With r²SCAN+rVV10, we obtain for HgAl2Po4 in I-4 an effective mass of holes in the a–b plane of 0.42 m0 and a hole effective mass along [001] of 0.51 m0.
With DFT (r2SCAN), we obtain for Ti6ZnSb2 in P-62m, No. 189 a formation energy of -0.42 eV/atom.
Calculations on InO in I4/mmm with DFT (r2SCAN) yield a stiffness matrix element C11 of 119 GPa, a stiffness matrix element C12 of 109 GPa, a stiffness matrix element C13 of 58.9 GPa, a stiffness matrix element C33 of 174 GPa, a stiffness matrix element C44 of 23.7 GPa and a stiffness matrix element C66 of 82.3 GPa.
With DFT (r2SCAN), we obtain for Ti3Fe2Al3 in P-62m, No. 189 a site-projected magnetic moment of Ti of -0.52 Bohr magnetons, a site-projected magnetic moment of Fe of 1.88 Bohr magnetons and a site-projected magnetic moment of Al of 0.03 Bohr magnetons.
Calculations on MoCoZn2 in P4mm, No. 99 with DFT (r2SCAN) yield an unscreened free-electron (Drude) plasma energy of 4.56 eV, a smallest principal value of unscreened ħω_p of 3.34 eV, a lowest plasmon energy ħω_pl of 15.42 eV, an opaque-surface solar absorptance α_sol of 42 %, a T_lum (film thickness 10 nm) of 15 % and a width of the photon-energy range with hyperbolic dispersion of 0.00 eV.
Calculations on Hf2WZn in P4/mmm with DFT (r2SCAN) yield a DOS(EF) (with SOC) of 0.74 per eV per atom and a cohesive energy per atom with spin-orbit coupling (SOC) of 5.37 eV/atom.
Calculations on Y4Mg3 in P6/mmm, No. 191 with DFT (r2SCAN) yield a cell volume per atom of 29.0 Å3/atom.
With DFT (r2SCAN), we obtain for GaSnF5 in Immm, No. 71 a splitting of the top two valence bands of 2.55 eV.
With r²SCAN shifted to the HSE06 gap, we obtain for Na2Cu(AsO4)(CO3) in P21/m a static refractive index n(0) of 1.93, an electronic contribution to the dielectric constant of 3.74, an index of refraction n for 589 nm light of 2.24, a birefringence in the long-wavelength limit of 0.253, a birefringence (λ = 589 nm) of 0.491 and a direct absorption edge (α = 1 μm⁻¹) of 2.45 eV.
With DFT (r2SCAN), we obtain for CaAuGaAl2 in I4mm a calcium electric field gradient (Vzz) of 1.62 ×10²¹ V/m², an EFG asymmetry parameter η at the Ca site of 0.00, a modulus of the calcium nuclear quadrupole coupling e²Qq/h of 1.60 MHz, a highest zero-field quadrupole resonance frequency of the Ca nuclei of 0.343 MHz, a gallium electric field gradient (Vzz) of -1.88 ×10²¹ V/m² and an EFG asymmetry parameter η at the Ga site of 0.00.
With DFT (r2SCAN), we obtain for HfVCo in Amm2, No. 38 a DOS(EF) (with SOC) of 0.73 per eV per atom and a cohesive energy per atom with spin-orbit coupling (SOC) of 5.30 eV/atom.
With DFT (r2SCAN), we obtain for Sr2Cu3ZnSn4 in P-4m2, No. 115 a real relative permittivity (n² − k²) at 633 nm of -1.5 and an imaginary part of the dielectric constant at a wavelength of 633 nm of 9.0.
Calculations on ZrCr2 in Cmcm, No. 63 with DFT (r2SCAN) (remark: metallic, and in good metals electrons carry most of the heat) yield a B/G of 1.72, a longitudinal elastic wave velocity (vl) of 4.71 km s⁻¹, a vt of 2.69 km s⁻¹, an average sound velocity of 2.99 km s⁻¹, a θD of 349 K and an amorphous limit of the lattice thermal conductivity of 0.86 W/(m K).
With r²SCAN+rVV10, we obtain for C30H26MnN4O4S2 in P-1, No. 2 a magnetic polarization J of 0.086 T.
With DFT (r2SCAN), we obtain for BaMgZnSi2 in I-4m2, No. 119 (remark: metallic, and in good metals electrons carry most of the heat) a B/G of 1.30, a longitudinal elastic wave velocity (vl) of 5.28 km s⁻¹, a vt of 3.25 km s⁻¹, an average sound velocity of 3.59 km s⁻¹, a θD of 381 K and an amorphous limit of the lattice thermal conductivity of 0.83 W/(m K).
Calculations on Sc4InGeN2 in P-6m2, No. 187 with DFT (r2SCAN) yield an average Sc Bader charge of 1.61 e, an average In Bader charge of -1.15 e, an average Ge Bader charge of -1.28 e and an average N Bader charge of -2.01 e.
With DFT (r2SCAN), we obtain for Pu(OH)2Cl in P21/m, No. 11 a magnitude of the spin contribution to the plutonium magnetic moment in the presence of SOC of 4.31 Bohr magnetons.
With DFT (r2SCAN), we obtain for RaZn2O3 in I4/mmm, No. 139 a formation energy of -1.94 eV/atom.
Calculations on Ba3In3Ga in C2/m with DFT (r2SCAN) yield a shortest In–Ga distance of 2.82 Å, a closest In–In contact distance of 3.15 Å, a shortest Ba–Ga distance of 3.53 Å and a shortest Ba–In distance of 3.60 Å.
With DFT (r2SCAN), we obtain for CaBi3O6 in R-3, No. 148 a cell volume per atom of 16.1 Å3/atom.
With hybrid DFT (HSE06), we obtain for Ag2MnSnS4 in Pmn21 a theoretical minimum direct energy gap of 1.71 eV and a theoretical energy gap including spin-orbit interaction of 1.71 eV. Measurements on Ag2MnSnS4 (monoclinic) find a band gap of 2.0 eV.
Calculations on Zr4NiCuP2 in Pm, No. 6 with DFT (r2SCAN) yield a magnetic polarization J of 0.047 T and a spin polarization ratio at the Fermi level of 5 %.
With DFT (r2SCAN), we obtain for Sc5Sn2Sb in I4/mcm, No. 140 an ωp of 2.11 eV, an RMS Fermi velocity of 2.23 ×10⁵ m/s, a resistivity–mean free path product (ρλ) of 27.1 ×10⁻¹⁶ Ω m², a min. plasma freq. of 1.70 eV, a largest intraband plasma frequency of 2.29 eV and a best-axis ρλ of 24.1 ×10⁻¹⁶ Ω m².
Calculations on ZrI2 (zirconium diiodide) in P-1, No. 2 with r²SCAN+rVV10 shifted to the HSE06 gap yield a theoretical absorption threshold measured from the band-gap energy of 0.02 eV, a direct absorption edge (α = 10 μm⁻¹) of 1.18 eV, an α_dir(589 nm) of 10 per μm and a limiting efficiency of a 0.5-micrometre-thick solar cell based on the direct absorption spectrum of 30.9 %.
With DFT (r2SCAN), we obtain for AgAu4Sn in C2/m a silver electric field gradient (Vzz) of 3.38 ×10²¹ V/m², an EFG asymmetry parameter η at the Ag site of 0.04, a tin electric field gradient (Vzz) of -3.62 ×10²¹ V/m² and an EFG asymmetry parameter η at the Sn site of 0.56.
Calculations on ZrRhPdZn in I-4m2, No. 119 with DFT (r2SCAN) yield a cell volume per atom of 15.7 Å3/atom.
With r²SCAN shifted to the HSE06 gap, we obtain for YbRe3O12 in P63/m, No. 176 an index of refraction at 589 nm for light polarized perpendicular to the c-axis of 1.81 and a real part of the refractive index for E ∥ c at 589 nm of 1.79.
Calculations on YCuF5 in C2/c, No. 15 with r²SCAN+U yield a maximum spin moment within an atomic sphere of 0.81 Bohr magnetons, an average spin splitting in the highest 1 eV of occupied states of 0.008 eV, a mean spin splitting ⟨ΔEs⟩ of the empty bands (lowest 1 eV) of 0.003 eV and a ΔE (lowest non-altermagnetic order minus lowest altermagnetic order) of 0.0 meV per magnetic atom.
With DFT (r2SCAN), we obtain for Ca5Rh2Au in I4/mcm, No. 140 a width of the photon-energy range with hyperbolic dispersion of 0.00 eV and an absorptive part ε2 of the interband dielectric function averaged from 800 to 2500 nm of 34.
Calculations on Hg3Se2Cl2 in I213, No. 199 with r²SCAN + SOC yield a valence-band spin splitting of 4 meV and a SOC-induced conduction-band spin splitting of 0.00 meV.
With r²SCAN+rVV10, we obtain for CaLaCu in I4mm, No. 107 a ρλ product along the least favorable axis of 20.5 ×10⁻¹⁶ Ω m² and a charge-current spin polarization Pj of -8 %.
With r²SCAN+rVV10, we obtain for C4H6O3 in P21/c, No. 14 a mh* along a of 2.0 m0 and a hole effective mass along b of 16 m0.